YF3 (010) surface, ligand transfer F* + AlCl(CH3)2 → CH3* + AlFCl(CH3), which hands CH3 to a top Y atom (originally bonded to 8 F), 1.66 nm² cell by r²SCAN+rVV10 (remark: not checked against measurements) -> adsorption energy before reaction (negative if bound) -1.59 eV, reaction energy (from the separated reactants to the separated products) 0.95 eV, reaction energy (from the separated reactants to the adsorbed products, before desorption) -1.25 eV, desorption energy of the gaseous product 2.20 eV
a-In–Ga–Zn–O with cation ratio In:Ga:Zn = 2:3:1, O atom (bonded to 2 Ga and 1 Zn; 3.14 Å from the defect) at interstitial H (charge +1; as a hydroxyl; nearest metals Ga at 2.4 Å, Ga at 2.7 Å, In at 2.7 Å, Zn at 2.8 Å and Ga at 2.9 Å) by DFT-r2SCAN (remark: not checked against measurements; a learned potential made the glass; without the cell's charged background, about 0.2 eV higher per unit of positive charge; with the core hole its sign may differ) -> initial-state O 1s binding-energy shift (relative to its element's mean in the defect-free film) -0.30 eV, initial-state O 1s binding-energy shift (relative to the same atom without the defect) 0.26 eV